Simulation summary

PBE gives InScYN3 (I4mm) (-2% equibiaxial strain in (100)) (remark: doubtful) an ε(0) of 102.7. PBEsol gives K2Te3 (potassium tritelluride) (Pnma) (+1.5% equibiaxial strain in (001)) a maximum first-shell K–neighbour separation r_max of 3.874 angstrom and a strain along the (001) plane normal of -1.406 %.